* a-InGaZnO4 (cooling rate 270 K/ps), Zn atom (neighbours O at 1.80, 1.92 and 2.01 Å; nearest metal Ga at 3.08 Å; 2.19 Å from the defect) at an O vacancy with one H 3.7 Å away (charge 0; as H on metal; the missing O was bonded to 2 In and 1 Ga; the metals nearest to the vacant site are In at 2.0 Å, Zn at 2.2 Å, Zn at 2.6 Å, Zn at 2.7 Å and Ga at 2.9 Å): r²SCAN (remark: a learned potential made the glass; it may ionize in a larger cell) Ns↑ − Ns↓ in the atom's PAW sphere 0.000 electrons, p-electron spin moment of the atom within its PAW sphere 0.003 electrons, d-projected spin population within the atomic PAW sphere 0.008 electrons